{"compound": "NbSi", "space_group": "Cmcm", "system": "(111) surface", "method": "BEEF-vdW, on RPBE's structures", "adsorption energy of H by BEEF-vdW [eV]": 0.11}
{"compound": "Pb(SO₄)F₂", "space_group": "P2₁/c", "method": "r2SCAN+rVV10, averaged at 300 K", "mean hole mass [mₑ]": 5.54}
{"compound": "BaSnAs₂", "space_group": "I4/mcm", "system": "(110) slab", "method": "r²SCAN", "ionization energy [eV]": 2.3}
{"compound": "ordered Mg₀.₂₅Hg₀.₇₅S", "space_group": "I4̄2m", "method": "r²SCAN", "formation energy [eV per atom]": -0.6}
{"compound": "CaNi4B", "space_group": "P6/mmm", "system": "(11-20) surface, no spin", "method": "PBEsol", "work function [eV]": 4.0}
{"compound": "RaB2O4", "space_group": "R-3c", "method": "r2SCAN+rVV10", "volume [Å³ per atom]": 15}
{"compound": "RbFe(SeO₃)₂", "space_group": "R3̄", "method": "r2SCAN+U+rVV10", "density [g/cm³]": 4.26}
{"compound": "Zn₇Be₂₄GeTe₃₂", "space_group": "R3m", "method": "r2SCANh", "volume [Å³ per atom]": 24}
{"compound": "TiWC₂", "space_group": "P6̄m2", "method": "r²SCAN", "density [g/cm³]": 10.41, "cohesive energy [eV/atom]": 7.39, "states at Fermi level [per eV per atom]": 0.189}
{"compound": "Ba₄GeO₃", "space_group": "P2₁/m", "method": "r²SCAN", "bulk modulus [GPa]": 50}
{"compound": "BeAl₄B₂O₁₀", "space_group": "P2₁/c", "system": "compare: mixture", "method": "PBEsol", "volume in PBEsol [Å³ per atom]": 7.89, "formation energy in PBEsol [eV per atom]": -2.866}
{"compound": "Ag₂S", "space_group": "I4₁32", "method": "HSE06", "theoretical least direct gap [eV]": 0.82, "observed": "Ag2S (P21/c): band gap = 0.92 eV"}
{"compound": "NaLaTi2O6", "space_group": "Pmc21", "method": "r²SCAN", "electronic permittivity by r2SCAN": 5.57}
{"compound": "LaO", "space_group": "Cmcm", "method": "r2SCAN+rVV10", "density [g/cm³]": 7.57, "energy above competing phases [meV/atom]": 53, "cohesive energy [eV/atom]": 6.62, "states at Fermi level [per eV per atom]": 0.45}
{"compound": "KLiCe₂O₅", "space_group": "I4/mcm", "system": "(001) slab", "method": "r²SCAN", "surface energy [J/m²]": 0.9}
{"compound": "V₅Ru", "space_group": "Cmmm", "method": "r²SCAN", "density [g/cm³]": 7.48, "energy above competing phases [meV/atom]": 10, "cohesive energy [eV/atom]": 5.19, "states at Fermi level [per eV per atom]": 0.96}